Simulation summary

According to rev-vdW-DF2, the reaction Ru(acac)2(CO)2* → Ru(CH3C(O)CHC(CH2)O)(acac)(CO)2* + H* on Ru(0001) precovered with 3.8 NH per nm² (1.59 nm² cell, acac: acetylacetonate) has a carbon-hydrogen distance in the activated complex (bond being broken) of 1.41 Å, an imaginary frequency of the transition state (magnitude, rigid slab) of 778 cm-1, a q<sub>ads</sub>(TS), net Bader charge of -1.13 e and a ZPE correction to the forward barrier of -0.13 eV.